[PBEsol, with the gap widened to HSE06's] MgBeSe2 (Pna21), carriers: electrons: ion-clamped dielectric constant (Eg increased to the HSE06 value) = 4.8, total (electronic + ionic) dielectric constant with the gap shifted to that of HSE06 = 7.5
[PBEsol, with the gap widened to HSE06's] orthorhombic distrontium silicide, carriers: both: ion-clamped dielectric constant (Eg increased to the HSE06 value) = 13.5, total (electronic + ionic) dielectric constant with the gap shifted to that of HSE06 = 30.0
[PBEsol, with the gap widened to HSE06's] ordered In0.5Al0.5N (Pmc21): ion-clamped dielectric constant (Eg increased to the HSE06 value) = 5.2, total (electronic + ionic) dielectric constant with the gap shifted to that of HSE06 = 9.8
[PBEsol, with the gap widened to HSE06's] CaIr2P2 (P3221): ion-clamped dielectric constant (Eg increased to the HSE06 value) = 27.4, total (electronic + ionic) dielectric constant with the gap shifted to that of HSE06 = 44.7